First-principles data

Q: What does RPBE//r²SCAN+rVV10 give for the etch step F2(g) → F (on a further Si and a further Si) + F (on the site's own Si), with the surface's Si-Si parted (the first reaction of F2 near the Si-Si back bond of (*Ge)(*Si)SiF2; once the site has reacted with 1 F2; Ge in place of one of the site's Si neighbours) on fluorine-passivated Si(100)-2×1 surface with one fluorine atom on each dimer atom (1.18 nm² cell) (remark: not checked against measurements)?
A: The adsorption energy before reaction (negative if bound) is 0.17 eV and the reaction energy (from the separated reactants to the product) is -5.12 eV.

Q: What does HSE06-D3(BJ)//r²SCAN+rVV10 give for the reaction Hf-O-H* + HfCl4 → Hf-O-HfCl3* + HCl (next cycle's ligand exchange; following O-H* + HfCl4 → O-HfCl3* + HCl and then O-HfCl3* + H2O → O-HfCl2(OH)* + HCl and then O-HfCl2(OH)* + H2O → O-HfCl(OH)2* + HCl and then O-HfCl(OH)2* + H2O → O-Hf(OH)3* + HCl; the grafted Hf is bonded to one O and one OH of the surface) on α-cristobalite SiO2(101) with 4.9 single silanols per nm² (1.63 nm² cell) (remark: not checked against measurements)?
A: The adsorption energy before reaction (negative if bound) is -2.00 eV, the reaction energy (from the separated reactants to the separated products) is -0.76 eV, the reaction energy (from the separated reactants to the adsorbed products, before desorption) is -0.81 eV and the desorption energy of the gaseous product is 0.05 eV.